First-principles data

| Crystal | Space group | Case | Method | Change of the net moment by a vacancy [μB] |
|---|---|---|---|---|
| Cr3GeN | P-42_1m, No. 113 | neutral nitrogen vacancy defect (Vac(N)) | DFT-r2SCAN | 0.00 |
| Zn3AuBa2 | Cm, No. 8 | neutral zinc vacancy defect (Vac(Zn)) | DFT-r2SCAN | 0.00 |